DFT results

Crystal & System & Method & Remark & ¹⁷O quadrupole coupling C_Q (eQV_zz/h) [MHz] \\
\hline
a-InGaZnO$_4$ (low density, 5.24 g/cc) & O atom (bonded to 2 In and 2 Ga at 2.02 to 2.24 Å), no defects, quench #3 & LAK on r2SCAN geometries & such values missed their lab check; a learned potential made the glass & -2.94 \\